crystal; space group; method; electron effective mass [m_e]
Y3ScIn4B4N12; P3m1; DFT-PBEsol; 0.60
Pb2SnTiO6; I4/m; DFT (r2SCAN); 0.37